Compound, Symmetry, Functional, Result
Zn₅Pd₇Y, #44, r²SCAN, distance between the nearest palladium and zinc atoms 2.53 Å; closest Zn–Zn contact distance 2.57 Å; distance between the nearest yttrium and palladium atoms 2.95 Å
ordered Ba₀.₂₅Sr₀.₇₅Au, #229, r²SCAN, distance between the nearest barium and gold atoms 3.34 Å; distance between the nearest strontium and gold atoms 3.34 Å
La10In3Sb3, P-62m, r²SCAN, closest La–La contact distance 3.15 Å; distance between the nearest lanthanum and antimony atoms 3.24 Å; distance between the nearest lanthanum and indium atoms 3.25 Å
CuCa₂O₂Br, #166, r²SCAN, distance between the nearest copper and oxygen atoms 1.80 Å; distance between the nearest calcium and oxygen atoms 2.26 Å; distance between the nearest calcium and bromine atoms 3.10 Å
Ru₃FeO₆, #65, r2SCAN+U, distance between the nearest ruthenium and oxygen atoms 1.92 Å; distance between the nearest iron and oxygen atoms 2.15 Å
Ru₄CoHf₅, #123, r²SCAN, distance between the nearest hafnium and cobalt atoms 2.77 Å; distance between the nearest hafnium and ruthenium atoms 2.79 Å
Mg2Ga9Sn, P4/mmm, r²SCAN, distance between the nearest magnesium and gallium atoms 2.91 Å; closest Ga–Ga contact distance 2.93 Å; distance between the nearest gallium and tin atoms 2.96 Å
C₁₀H₄N₂S₆, #2, r2SCAN+rVV10, distance between the nearest carbon and hydrogen atoms 1.09 Å; distance between the nearest carbon and nitrogen atoms 1.16 Å; closest C–C contact distance 1.35 Å; distance between the nearest carbon and sulfur atoms 1.73 Å
Co₃Cu₃Te₈, #166, r²SCAN, distance between the nearest copper and tellurium atoms 2.54 Å; distance between the nearest cobalt and tellurium atoms 2.55 Å
RbTlS₂O₈, #155, r²SCAN, distance between the nearest sulfur and oxygen atoms 1.45 Å; distance between the nearest thallium and oxygen atoms 2.25 Å; distance between the nearest rubidium and oxygen atoms 2.98 Å
Sn₂Pd₂TaSc, #31, r²SCAN, distance between the nearest tantalum and palladium atoms 2.59 Å; distance between the nearest palladium and tin atoms 2.66 Å; distance between the nearest scandium and palladium atoms 2.73 Å
Pt₅Ni₇, #1, r²SCAN, distance between the nearest nickel and platinum atoms 2.50 Å; closest Ni–Ni contact distance 2.55 Å
La₂OSe₂, #36, r2SCAN+rVV10, distance between the nearest lanthanum and oxygen atoms 2.36 Å; distance between the nearest lanthanum and selenium atoms 2.98 Å
RuCu₂Sr₃O₉, #164, r²SCAN, distance between the nearest copper and oxygen atoms 1.91 Å; distance between the nearest ruthenium and oxygen atoms 1.91 Å; distance between the nearest strontium and oxygen atoms 2.68 Å
RuY₅, #123, r²SCAN, distance between the nearest yttrium and ruthenium atoms 2.96 Å; closest Y–Y contact distance 3.23 Å
BaIrO3, R-3m, r²SCAN, distance between the nearest iridium and oxygen atoms 2.01 Å; distance between the nearest barium and oxygen atoms 2.89 Å